With GGA-PBEsol, we obtain for ordered MnSe0.2Te0.8 (I-4m2) (FM state) a lattice parameter along the a axis of 4.349 angstrom, a cell length c of 30.69 angstrom, a theoretical density of 4.943 g/cm³ and a mean nearest-neighbor separation of 2.643 angstrom.
With GGA-PBEsol, we obtain for AlNb4Ti5 (P4/mmm) a computed energy gap of 0.00 eV.
With MACE-MPA-0 (machine-learned potential), we obtain for Nb5Se4 (I4/m) (+3% biaxial (110) strain at constant perpendicular cell length) an E_strained − E_unstrained of 25.47 meV per atom and a mean in-plane stress σ∥ (positive = tensile) of 6.647 GPa.
Calculations on PbO (P6_3mc) with ωB97X (remark: doubtful: it includes the strain energy of another functional's geometry) yield a structural energy difference relative to the P4/nmm form of 288.3 meV per atom.
With DD-PBE0, we obtain for ZnCa2O3 (P-3m1) a computed smallest valence-to-conduction band gap at the same k-point of 5.473 eV.
Calculations on Bi5Hf3In (P6/mmm) with PET-OMat-S (machine-learned potential) yield an elastic tensor component C11 of 105.7 GPa, an elastic tensor component C12 of 49.65 GPa, an elastic tensor component C13 of 15.29 GPa, an elastic tensor component C33 of 66.55 GPa and an elastic tensor component C44 of -1.72 GPa.
With r²SCAN, we obtain for Sn2AgNiPd4 (P4/nmm) (lattice parameters set to Pd4AgAuSn2 values) a computed energy gap of 0.00 eV.
With GGA-PBEsol, we obtain for ReCu4Te3Se (Cm) (lattice parameters set to Cu4MnTe3Se values) a magnetic moment of 0.08 μ_B/atom.
With AM05, we obtain for NiCuIn (Imma) (at 4.5 GPa) a density of states N(E) averaged over approximately EF ± 0.2 eV of 0.501 states/eV per atom.
With optPBE-vdW, we obtain for Pb2FeH6 (Fm-3m) (remark: doubtful) a hole effective mass mh* harmonically averaged over directions of 4.328 m_e.
Calculations on Ta8Ru (I4/mmm) with GGA-PBEsol yield a density of states N(E) averaged over approximately EF ± 0.2 eV of 0.993 states/eV per atom.
Calculations on Al4S2Se3Te (Pm) with rev-vdW-DF2 yield a median optical excitation energy of 4.850 eV.